DFT results

At the r²SCAN+rVV10 level, the band of the C-H stretch of CH bonded to two C and O (3 modes per cell) at the reacting site after the step O-H* + Hf(OiPr)4 → O-Hf(OiPr)3* + iPrOH on low-cristobalite SiO2(101) (single-silanol coverage: 4.9 nm⁻²) (cell covering 1.6 square nanometres) (remark: such values missed their lab check in r2SCAN+rVV10; the product may have lower forms) shows an intensity-weighted mean harmonic frequency of 2973 cm-1, an anharmonicity-corrected wavenumber (Morse model) of 2837 cm-1 and a vibrational wavenumber in the harmonic approximation with hydrogen exchanged for deuterium of 2188 cm-1.
According to r²SCAN+rVV10, the band of the antisymmetric Si-C stretch of C bonded to four Si (mixed with the rock of SiH3 bonded to C; the lower in wavenumber of 2 such; 2 modes per cell) at the reacting site after the step Si2H6(g) → SiH3* + SiH3* (at the two atoms of one dimer (bare Si and bare C)) on Si (001) (2×1 phase, H-capped elsewhere) (cell covering 2.4 square nanometres) (remark: the product may have lower forms; less sure, as it couples to atoms that were held) has an intensity-weighted mean harmonic frequency of 536 cm-1 and a vibrational wavenumber in the harmonic approximation with hydrogen exchanged for deuterium of 440 cm-1.
According to r²SCAN+rVV10, the band of the Hf-Cl stretch of Cl bonded to Hf (the lower in wavenumber of 2 such; one mode per cell) at the reacting site after the step N-H* + HfCl4 → N-HfCl3* + HCl on aminated monoclinic HfO2(001), with 3.8 bridging NH2 and 3.8 bridging OH per nm² (1.1 nm² cell) (remark: such values missed their lab check in r2SCAN+rVV10; the product may have lower forms; less sure, as it couples to atoms that were held) has a harmonic wavenumber of 319 cm-1 and a vibrational wavenumber in the harmonic approximation with hydrogen exchanged for deuterium of 318 cm-1.
According to DFT-PBEsol, the band of the rock of CH3 bonded to N (mixed with the antisymmetric N-C stretch of CH3 bonded to N; the 4th highest in wavenumber of 4 such; one mode per cell) at the reacting site after the step SiMe3(NMe2) → SiMe3* + NMe2* on clean germanium (100) surface with p(2×2) dimer buckling (cell covering 1.3 square nanometres) (remark: the product may have lower forms) has a harmonic wavenumber of 1026 cm-1.
According to r²SCAN+rVV10, the band of the rock of CH3 bonded to C (2 modes per cell) at the reacting site before the step Et* → CH2=CH2* + H* (earlier: Et is adsorbed alone) on clean Ru(0001) (cell covering 1.0 square nanometres) (remark: such values missed their lab check in r2SCAN+rVV10) has an intensity-weighted mean harmonic frequency of 994 cm-1 and a vibrational wavenumber in the harmonic approximation with hydrogen exchanged for deuterium of 747 cm-1.
At the DFT-PBEsol level, the band of the symmetric Si-C stretch of CH3 bonded to Si (one mode per cell) at the reacting site before the step O-SiMe3* + Al2Me6 → O-Al2Me5* + SiMe4 (earlier: SiMe3(NMe2) binds at O-H and loses NMe2 as HNMe2) on hydroxylated (0001) surface of α-Al2O3 at a bridging OH coverage of 15.3 nm⁻² (cell covering 1.4 square nanometres) (remark: such values missed their lab check in r2SCAN+rVV10) shows a harmonic wavenumber of 622 cm-1.
According to DFT-r2SCAN, the magnesium-hydrogen pair (Mg_Ga–H_i) in gallium(III) arsenide (GaAs) (charge 0, Cs symmetry, local vibrational mode: the 4th highest of 5, mainly a stretch of As-Mg) (remark: the cell may be too small) has a harmonic wavenumber of 362 cm-1 and a vibrational frequency in the harmonic approximation with magnesium-26 rather than magnesium-24 in the defect center of 351 cm-1.